Computed values

According to r2SCAN, CaNi₂Zn₃ (P6/mmm, no. 191) has a colour CIELAB (L*) of 79, a colour CIELAB (a*) of 2, a colour CIELAB (b*) of 4 and a colour CIELAB (C*) of 4.
According to r2SCAN, Ti2BiAs (P63/mmc) has a colour CIELAB (L*) of 75, a colour CIELAB (a*) of -3, a colour CIELAB (b*) of -4 and a colour CIELAB (C*) of 5.